Formula & Symmetry & System & Method & Remark & Result \\
\hline
InSbTe$_3$ & - & sheet, uniaxial strain ε$_{xx}$ = +2%, x ∥ shortest lattice vector & GGA-PBE & - & mean distance to the nearest neighbour 2.927 Å; height between the outermost atoms 7.133 Å; shortest distance from In to its first shell of neighbours 2.886 Å; longest distance from In to its first shell of neighbours 3.365 Å; transverse strain in the plane -0.698 % \\
BaMn$_2$Sb$_2$ & I4/mmm, no. 139 & uniaxial ε_[110] = +2.4%, ε$_⊥$ = 0 & GGA-PBEsol & not the ground state & mean distance to the nearest neighbour 2.843 Å; shortest distance from Mn to its first shell of neighbours 2.660 Å; longest distance from Mn to its first shell of neighbours 2.660 Å \\
Nb$_2$WMoO$_8$ & C2/m, no. 12 & +2.4% (100) biaxial strain, out-of-plane dimension fixed & GGA-PBE & - & mean distance to the nearest neighbour 2.041 Å; shortest distance from Mo to its first shell of neighbours 2.052 Å; longest distance from Mo to its first shell of neighbours 2.112 Å \\
LiScZn$_2$O$_4$ & Pmmm, no. 47 & at the lattice parameters of LiScMn$_2$O$_4$ & GGA-PBE & - & mean distance to the nearest neighbour 2.027 Å; mean distance from the Zn site to its 4 nearest neighbours 1.918 Å \\
Li$_2$BiNbO$_6$ & R3, no. 146 & at the lattice parameters of Li$_2$TaNbO$_6$ & GGA-PBEsol & - & mean distance to the nearest neighbour 1.934 Å; mean distance from the Bi site to its 6 nearest neighbours 2.099 Å \\
Mn2SeTe & P-6m2 & -3.6% uniaxial strain along [0001], other dimensions held & GGA-PBEsol & - & mean distance to the nearest neighbour 2.628 Å; shortest distance from Mn to its first shell of neighbours 2.595 Å; longest distance from Mn to its first shell of neighbours 2.764 Å \\
Ga$_3$AlN$_4$ & Pm, no. 6 & -3% (001) biaxial strain, out-of-plane dimension fixed & GGA-PBE & - & mean distance to the nearest neighbour 1.897 Å; shortest distance from Al to its first shell of neighbours 1.868 Å; longest distance from Al to its first shell of neighbours 1.879 Å \\
AgCu2AuSn2 & I4mm & +2% biaxial strain in the (100) plane, other dimensions held & GGA-PBE & - & mean distance to the nearest neighbour 2.763 Å; shortest distance from Cu to its first shell of neighbours 2.701 Å; longest distance from Cu to its first shell of neighbours 3.004 Å \\
HfZrW$_3$Ti$_3$Si$_8$ & Pmm2, no. 25 & +2.4% (001) biaxial strain, out-of-plane dimension fixed & GGA-PBE & - & mean distance to the nearest neighbour 2.665 Å; shortest distance from Zr to its first shell of neighbours 2.796 Å; longest distance from Zr to its first shell of neighbours 3.212 Å \\
Cd3HgO4 & P4/mmm & on the lattice of MnCd3O4 & GGA-PBE & - & mean distance to the nearest neighbour 2.353 Å; mean distance from the Hg site to its 6 nearest neighbours 2.358 Å \\
SnSi$_3$O$_8$ & P2/m, no. 10 & at the lattice parameters of GeSi$_3$O$_8$ & GGA-PBEsol & - & mean distance to the nearest neighbour 1.767 Å; mean distance from the Sn site to its 6 nearest neighbours 1.973 Å \\
SrPdZnGe$_2$ & I$\bar{4}$m2, no. 119 & uniaxial ε_[100] = +3%, ε$_⊥$ = 0 & GGA-PBE & - & mean distance to the nearest neighbour 2.740 Å; shortest distance from Zn to its first shell of neighbours 2.576 Å; longest distance from Zn to its first shell of neighbours 2.631 Å \\
Hf$_2$Ti$_5$N$_7$ & Immm, no. 71 & -3.6% (001) biaxial strain, out-of-plane dimension fixed & GGA-PBEsol & - & mean distance to the nearest neighbour 2.069 Å; shortest distance from Hf to its first shell of neighbours 2.079 Å; longest distance from Hf to its first shell of neighbours 2.213 Å \\
GeAs$_2$S$_2$Te$_2$ & I$\bar{4}$m2, no. 119 & at the lattice parameters of GeSb$_2$S$_2$Te$_2$ & GGA-PBEsol & - & mean distance to the nearest neighbour 2.740 Å; mean distance from the As site to its 6 nearest neighbours 2.849 Å \\
MgZn$_2$Te$_3$ & P$\bar{4}$m2, no. 115 & under +6.75% shear between [100] and [001] & GGA-PBEsol & - & mean distance to the nearest neighbour 2.655 Å; shortest distance from Mg to its first shell of neighbours 2.746 Å; longest distance from Mg to its first shell of neighbours 2.798 Å \\
wurtzite cadmium telluride & P6$_3$mc, no. 186 & uniaxial ε_[0001] = -1.5%, ε$_⊥$ = 0 & GGA-PBE & - & mean distance to the nearest neighbour 2.850 Å; shortest distance from Te to its first shell of neighbours 2.850 Å; longest distance from Te to its first shell of neighbours 2.854 Å \\
CaCo$_5$HfNi$_5$ & Cmm2 & -3.6% uniaxial strain along [010], other dimensions held & LDA & - & mean distance to the nearest neighbour 2.340 Å; shortest distance from Hf to its first shell of neighbours 2.514 Å; longest distance from Hf to its first shell of neighbours 3.001 Å \\
zinc-blende SiGe & F$\bar{4}$3m, no. 216 & under +3.6% shear between [110] and [001] & r²SCAN & - & mean distance to the nearest neighbour 2.381 Å; shortest distance from Ge to its first shell of neighbours 2.381 Å; longest distance from Ge to its first shell of neighbours 2.423 Å \\
barium fluoride (BaF$_2$) & Fm$\bar{3}$m, no. 225 & at the lattice parameters of SrF$_2$ & GGA-PBEsol & - & mean distance to the nearest neighbour 2.493 Å; mean distance from the Ba site to its 8 nearest neighbours 2.493 Å \\
ZrHfO$_4$ & P2/c, no. 13 & at the lattice parameters of ZrTiO$_4$ & GGA-PBE & - & mean distance to the nearest neighbour 2.007 Å; mean distance from the Hf site to its 6 nearest neighbours 2.039 Å \\
CrBi2S2Te2 & - & sheet, +4.5% biaxial strain in its plane & GGA-PBE & - & mean distance to the nearest neighbour 2.850 Å; height between the outermost atoms 9.620 Å; shortest distance from Bi to its first shell of neighbours 2.769 Å; longest distance from Bi to its first shell of neighbours 3.100 Å \\
PdAu$_3$Sn$_2$ & C2/m, no. 12 & +1.5% (001) biaxial strain, out-of-plane dimension fixed & GGA-PBE & - & mean distance to the nearest neighbour 2.804 Å; shortest distance from Pd to its first shell of neighbours 2.800 Å; longest distance from Pd to its first shell of neighbours 3.521 Å \\
HfNbGe$_2$O$_8$ & P$\bar{4}$m2, no. 115 & at the lattice parameters of HfNbTi$_2$O$_8$ & GGA-PBE & - & mean distance to the nearest neighbour 1.957 Å; mean distance from the Ge site to its 4 nearest neighbours 1.962 Å \\
Ag$_2$GaFeTe$_4$ & I$\bar{4}$, no. 82 & at the lattice parameters of Ag$_2$GaAlTe$_4$ & LDA & - & mean distance to the nearest neighbour 2.585 Å; mean distance from the Fe site to its 4 nearest neighbours 2.512 Å \\